| Crystal | Space group | Case | Functional | Remark | Result |
|---|---|---|---|---|---|
| low-density non-crystalline InGaZnO4 (mass density 5.24 g/cm³) | - | 11 O atoms (those within 4 Å of the defect) at an O vacancy holding one H (charge -1; as H on metal; the missing O was bonded to 2 In and 1 Ga; nearest metals Ga at 1.8 Å, In at 2.2 Å, In at 2.5 Å, Ga at 3.2 Å and In at 3.5 Å) | r²SCAN | not checked against measurements; a learned potential made the glass; metals trap two of the electrons, and in HSE06 such forms are almost never as stable as charge +1; includes a lasting rearrangement of the glass; without the cell's charged background, about 0.2 eV higher per unit of positive charge | mean initial-state O 1s core-level shift (CLS) in binding energy vs. the same atoms without the defect -0.01 eV |
| gas-phase reaction TiCl4 + H2O2 → Ti(OOH)Cl3 + HCl | - | - | ωB97X-D3(BJ) | - | entropy of reaction at 298 K and 1 bar -3.3 J/(mol K); reaction zero-point energy change ΔE_ZPE -8.3 kJ mol⁻¹ |
| abstraction reaction SiH2Cl2 + OH → SiHCl2 + H2O in the gas phase | - | - | r2SCAN-D4//ωB97X-D3(BJ) | - | heat of reaction ΔH at 298 K -114.2 kJ mol⁻¹ |
| amorphous oxide with a metal composition of In:Ga:Zn = 1:1:2 | - | Zn atom (bonded to 4 O; 3.26 Å from the defect) at an O vacancy (charge +2; the missing O was bonded to 2 In and 2 Zn; nearest metals In at 2.0 Å, Zn at 2.4 Å, In at 2.5 Å, Zn at 3.2 Å and Zn at 3.3 Å) | HSE06 on r2SCAN geometries | such values missed their lab check; a learned potential made the glass; includes a lasting rearrangement of the glass | QCC C_Q for Zn-67 -27.6 MHz |
| CuAu-ordered GaAlAs2 | P-4m2, #115 | Si incorporated on the Al sublattice (Si_Al), chemically ordered alloy | r2SCAN with HSE06 band edges + a hydrogenic model with r2SCAN's band mass | not converged with the cell's size; this method missed its lab check | donor level (+1/0) above Ev 1.83 eV; donor level (+1/0) below Ec 0.02 eV |
| hydroxylated m-HfO2(-111) surface (OH coverage: 2.3 nm⁻² terminal, 2.3 nm⁻² bridging) | - | band of the skeletal bend at CH bonded to two C (mixed with the C-C stretch of CH bonded to two C; bend of CH bonded to two C; the highest in wavenumber of 3 such; one mode per cell) at the reacting site after the step OH* + aniline → NHPh* + H2O, lateral cell size 1.3 nm² | rev-vdW-DF2 | such values missed their lab check in r2SCAN+rVV10; the product may have lower forms | band position (harmonic approximation) 828 cm⁻¹ |
| a-Ga-Zn-O (cation ratio Ga:Zn = 1:5) | - | Ga atom (bonded to 4 O; 3.73 Å from the defect) at an O vacancy holding one H (charge -1; as H on metal; the missing O was bonded to 4 Zn; nearest metals Zn at 1.4 Å, Zn at 1.6 Å, Zn at 1.8 Å, Zn at 2.2 Å and Zn at 3.6 Å) | HSE06 on r2SCAN geometries | such values missed their lab check; a learned potential made the glass; metals trap two of the electrons, and in HSE06 such forms are almost never as stable as charge +1 | quadrupole interaction constant C_Q of the ⁷¹Ga nucleus 12.0 MHz |
| gas-phase dissociative electron attachment e⁻ + GeCl3(NEtMe) → GeCl2(NEtMe)⁻ + Cl | - | - | r2SCAN-D4//ωB97X-D3(BJ) | not checked against measurements | Eth (thermochemical, 0 K) 0.78 eV |